DFT results

Within DFT-HSE06, F_O (site 4 of 8) in LaAlTa2O8 (space group Cm) (dopant: F, 12.5%) (remark: doubtful) is found to have a cell spin magnetic moment of 0.333 μ_B and a largest local magnetic moment (spin contribution) of 0.177 μ_B.

Mg2SeTe(11-20) (space group R-3m) (thickness t = 6.0 Å) was studied in DFT (LDA), where its ionisation energy equals 4.5 eV.

Ag substituting for Mg in BaCaMgAu2 (space group I-4m2) (1 in 5) was studied in DFT-r2SCAN, where its length of lattice vector a equals 4.587 Å, its c lattice constant equals 13.22 Å, its average distance from the dopant site to its 8 nearest neighbors equals 3.111 Å and its volume change per atom equals -0.765 %.

Va_Se⁰ in Au3VSe4 (space group P-43m) (32-atom supercell, elemental reference states) was studied in DFT-HSE06 (remark: doubtful: it includes the strain energy of another functional's geometry), where its formation enthalpy equals 1.4 eV.

Ca_La in La2Ir4CuP3 (space group P-4m2) (1 of 6 replaced) was studied in DFT-r2SCAN, where its ΔE_sub equals 0.8 eV.

SnGe8Si (space group R3m) was studied in DFT-PBEsol (remark: doubtful: it relaxed to a cell whose proportions differ from the given one's by over 8%), where its mean density of states in a window of roughly ±0.4 eV centred on E_F equals 0.071 states/eV per atom.

TaWS4 (space group Pmma) was studied in HSE06+D3(BJ), where its mean density of states in a window of roughly ±0.4 eV centred on E_F equals 0.295 states/eV per atom, its arithmetic mean of the Voigt and Reuss shear moduli equals 48.78 GPa, its Hill Young's modulus E_H equals 120.1 GPa, its highest zone-center phonon frequency of the computed cell equals 430.9 1/cm and its Hill-averaged Poisson ratio equals 0.231.

Sn substituting for Bi in a sheet of SiBiTe3 (1 in 6) was studied in DFT-r2SCAN, where its work function Φ equals 5.0 eV.